Calculated properties

| Compound | System | Functional | Remark | Result |
|---|---|---|---|---|
| Pca2_1 ZrO2 (010) slab in vacuum (8 cation layers) | bare slab, polar direction along c | r2SCAN on r2SCAN+rVV10 geometries | not checked against measurements | surface energy γ (mean of both faces) 1.86 J/m²; E − E(bulk monoclinic P21/c) 439.5 meV per cation; bulk energy of the parent phase with respect to monoclinic P21/c bulk 50.0 meV per cation; absolute value of the vacuum-level discontinuity across the film 0.00 eV |
| Co substituting for Ni at the Σ5 (310)[001] symmetric tilt grain boundary in CsCl-type NiAl | substituting on the most open Ni site, one solute atom per 0.78 nm² | r2SCAN | not checked against measurements | solute binding energy relative to a substitutional site in bulk NiAl, negative if bound 0.04 eV |
| w-Al0.67Sc0.33N:Ga with Ga at 16.7% of cation sites | σ = 0, Al24Sc16Ga8N48 SQS (one configuration), homogeneous P reversal, wurtzite → h-BN-like → inverted wurtzite | r2SCAN | not checked against measurements | ferroelectric switching barrier 131.6 meV per formula unit; reaction energy of polarization switching, E_final − E_initial, without dopant rearrangement 1.9 meV per formula unit |
| gaseous Ti(OEt)⁺ | triplet, cation of: ethoxotitanium | r2SCAN-D4//ωB97X-D3(BJ) | the singlet is spin-contaminated, so the true gap is probably about twice this | Eel(S = 0) − Eel(S = 1) 0.46 eV |
| gaseous Pt(O2CH)2 | name: bis(formato)platinum | binary-encounter-Bethe (BEB) theory on Hartree-Fock orbitals with an ωB97M-V threshold | not checked against measurements; Hartree-Fock's electronic state may differ from DFT's | total ionization cross section at an incident electron energy of 70 eV 13.4 Å²; total ionization cross section at an incident electron energy of 100 eV 13.8 Å²; total ionization cross section at an incident electron energy of 200 eV 12.0 Å²; total ionization cross section at an incident electron energy of 500 eV 7.53 Å²; total ionization cross section at an incident electron energy of 1000 eV 4.70 Å² |
| HfBr4 adsorbed on W(110), with half a layer of O in threefold hollows (2×1) | coverage 0.88 per nm², intact | r2SCAN+rVV10 | not checked against measurements; partly dissociated, with a bond stretched by over 18% | E_ads (negative for stable adsorption) -2.75 eV |
| nitrogen interstitial embedded in the layer of an unsupported 1T-SnSe2 monolayer | - | r2SCAN+rVV10 + SOC | the same atoms are lower as another defect; such values missed their lab check | E(0/1−) - E_VBM 0.75 eV; E_CBM - E(0/1−) 0.32 eV; charge-state transition energy E(0/-1) on the absolute vacuum scale -5.54 eV |
| SiCl2_ads → SiCl_ads + Cl_ads on silicon-terminated NbSi2(10-12) | - | harmonic transition-state theory on r2SCAN+rVV10//rev-vdW-DF2 | the same calculation in rev-vdW-DF2 missed its lab check on barriers | log10(k1/s⁻¹), forward step, T = 200 °C 9.2; log10(k1/s⁻¹), forward step, T = 300 °C 9.8; log10(k1/s⁻¹), forward step, T = 400 °C 10.2; log10 of the reverse rate constant in s⁻¹ at 300 °C, per site at unit coverages 2.0; log10 of the reactive sticking probability at 300 °C 0.0 |
| free pair of neutral potassium and lanthanum atoms | head-on approach along the lowest potential curve found, at the stated c.m. energy | scalar-relativistic LDA | not checked against measurements | distance of closest approach at 1000 eV 0.602 Å; distance of closest approach at 3000 eV 0.4153 Å |
| non-crystalline In-Ga oxide of metal composition In:Ga = 1:5 | Ga atom (neighbours O at 1.80, 1.82, 1.85 and 1.90 Å; nearest metal Ga at 3.00 Å; 3.07 Å from the defect) at interstitial H (charge 0; as unbonded H; nearest metals Ga at 2.2 Å, Ga at 2.9 Å, Ga at 3.0 Å, Ga at 3.1 Å and Ga at 3.1 Å) | r2SCAN | a learned potential made the glass; this method's Ga and In couplings were 30 to 70% too small in two measured radicals; the isotropic part lacks core polarization; this form is never the stable one in HSE06 | ⁶⁹Ga Fermi-contact hyperfine constant -14.1 MHz; smallest-magnitude ⁶⁹Ga A-tensor principal value -13.3 MHz; ⁶⁹Ga hyperfine principal value (intermediate in magnitude) -14.3 MHz; gallium-69 principal hyperfine parameter A of largest magnitude -14.7 MHz |
| Bi solute at the Σ7(321)[-111] STGB of fcc Al | area per solute atom of 1.19 nm² | RPBE | the same calculation in r2SCAN missed its lab check | ΔE_seg for the most stable segregation site, bulk Al substitutional reference (negative = attractive) -1.06 eV |
| (10-10) surface of LaCl3 | reaction La* + 3 Cl* + 2 iPrOH(g) → La vacancy + LaCl(OiPr)2(g) + 2 HCl(g) at a top La atom (originally bonded to 8 Cl), surface unit cell of 1.96 nm² | HSE06-D3(BJ)//r2SCAN+rVV10 | r2SCAN+rVV10 missed its lab check on which materials etch | overall reaction energy per atom removed 6.13 eV |
| the gas-phase ligand exchange NbBr5 + Zn(C2H5)2 → Nb(C2H5)Br4 + Zn(C2H5)Br | - | ωB97X-D3(BJ) | - | d(Nb–C) of the new bond in the first product 2.14 Å; Nb–C Mayer bond order in the first product (new bond) 1.10; net atomic charge of Nb in the first product by Hirshfeld partitioning 0.65 e; length of the newly formed Zn–Br bond in the second product 2.24 Å; Mayer bond order of the new Zn-Br bond in the second product 1.04; Hirshfeld partial charge q(Zn) in the second product 0.48 e |
| otherwise clean Si(001)-2×1 | reaction I* + H* → HI(g) (recombinative desorption) at the two atoms of one dimer (Ge-I and Ge-H), 2.36 nm² cell | transition-state theory on HSE06-D3(BJ)//r2SCAN+rVV10 | r2SCAN+rVV10 missed its lab check on barriers; the products lie above the transition state | log10 of the rate constant in s⁻¹ at 400 °C 0.7; log10 of the rate constant in s⁻¹ at 600 °C 3.7; log10 of the rate constant in s⁻¹ at 800 °C 5.6; log10 of the rate constant in s⁻¹ at 1000 °C 6.8 |
| clean Cu(111) | ordered monolayer of the phosphonic acid C11H25O3P (R-PO(OH)2 → RPO3H* + ½ H2, R = undecyl), areal density 5.21 nm⁻², 2-molecule supercell | rev-vdW-DF2 | - | number of gauche defects in the chains 0 per cell; average number of bonds between adsorbate and surface, Nb 2.5 per molecule; average O–Cu bond length (molecule–surface) 2.08 Å |
| amorphous InGaZnO4 | O atom (neighbours Zn at 1.89 Å (which has 4 O), Zn at 2.03 Å (4 O), Zn at 2.04 Å (3 O), In at 2.45 Å (6 O); 2.59 Å from the defect) at an O vacancy (charge 0; the missing O was bonded to 1 In and 3 Zn; nearest metals Zn at 1.6 Å, Zn at 1.8 Å, In at 1.9 Å, Zn at 2.5 Å and Ga at 3.3 Å) | r2SCAN with half a core hole | such values missed their lab check; a learned potential made the glass | ΔE_onset (O K-edge XAS, relative to the same atom without the defect) -0.30 eV; O K-edge XAS spectral centroid relative to that of the same atom in the absence of the defect -0.23 eV |